compound & system & theory & substitutional energy [eV] \\
\hline
CuAu-I-type PtMn & tantalum-for-manganese substitution, substituted fraction x = 1/16 & DFT-r2SCAN & 0.07 \\